Computed values

(100)-oriented SnSi15F64 surface (space group P-43m, no. 215)
functional: r2SCAN+rVV10
γ_surf: 0.1 J m-2

(10-17)-oriented Ca2NCl surface (space group R-3m, no. 166)
functional: r2SCAN+rVV10
γ_surf: 0.8 J m-2

Y3TlN (space group Pm-3m), (210) surface
functional: r²SCAN
γ_surf: 1.4 J m-2

(01-18)-oriented Ta2VC2 surface (space group R-3m, no. 166)
functional: r²SCAN
γ_surf: 2.5 J m-2

Ca2Cu3O5 (space group Cmmm), (111) surface
functional: r2SCAN+rVV10
γ_surf: 1.3 J m-2

(2-10)-oriented Ba8Sr7CaBi8In8O48 surface (space group P1, no. 1)
functional: r²SCAN
remark: may be polar
γ_surf: 1.2 J m-2

(131)-oriented Bi2MoO6 surface (space group Aea2, no. 41)
functional: r²SCAN
γ_surf: 0.6 J m-2

AgCu2SbSe4 (space group I-42m), (102) surface
functional: r2SCAN+rVV10
γ_surf: 0.4 J m-2

(110)-oriented Cu2BeSnTe4 surface (space group I-42m, no. 121)
functional: r2SCAN+rVV10
γ_surf: 0.5 J m-2

Ag8BiGa7O16 (space group P1), (-111) surface
functional: r²SCAN
remark: perhaps lowered by a distortion
γ_surf: 0.8 J m-2

(10-17)-oriented Sc2S surface (space group R-3m, no. 166)
functional: r2SCAN+rVV10
γ_surf: 1.3 J m-2

(111)-oriented DyCu4Al8 surface (space group I4/mmm, no. 139)
functional: r²SCAN
γ_surf: 1.3 J m-2

(312)-oriented WSi surface (space group P2_13, no. 198)
functional: r²SCAN
γ_surf: 2.6 J m-2

Ba3Ta4O12 (space group Im-3m), (411) surface
functional: r²SCAN
γ_surf: 1.2 J m-2

(0001)-oriented Hf2Zr2O surface (space group P-3m1, no. 164)
functional: r2SCAN+rVV10
γ_surf: 1.2 J m-2

(011)-oriented Zn8Ta15MoN32 surface (space group P1, no. 1)
functional: r²SCAN
γ_surf: 2.0 J m-2

(111)-oriented Sc16GaGe7Se32 surface (space group P-43m, no. 215)
functional: r²SCAN
γ_surf: 0.5 J m-2

(31-2)-oriented MgHf4N5 surface (space group C2/m, no. 12)
functional: r²SCAN
γ_surf: 1.6 J m-2

(100)-oriented Mg8Hg4Zn4TeS15 surface (space group Cm, no. 8)
functional: r²SCAN
γ_surf: 0.6 J m-2

(101)-oriented TlAgTe surface (space group Pnma, no. 62)
functional: r²SCAN
γ_surf: 0.3 J m-2

(21-31)-oriented PtBrCl surface (space group R-3m, no. 166)
functional: r2SCAN+rVV10
remark: perhaps lowered by a distortion
γ_surf: 0.2 J m-2

(103)-oriented CuMgInTe3 surface (space group P-4, no. 81)
functional: r²SCAN
remark: may be polar
γ_surf: 0.4 J m-2

(010)-oriented SrCaMgTeO6 surface (space group Pc, no. 7)
functional: r²SCAN
γ_surf: 1.4 J m-2

(01-18)-oriented Cr5Al2C3 surface (space group R-3m, no. 166)
functional: r²SCAN
γ_surf: 1.9 J m-2